DFT results

freestanding TiO₂ thin film with (001) surfaces and 2 cation layers derived from the orthorhombic α-PbO₂-type structure (Pbcn), 4.5 x 5.5 x 4.9 Å reference cell for hkl, uncovered surfaces; one-shot HSE06 on r2SCAN+rVV10 orbitals and geometries (remark: not checked against measurements; these methods wrongly put other TiO2 phases below rutile); energy of the crystal that it was cut from relative to the bulk rutile (P42/mnm) phase: -8.7 meV per cation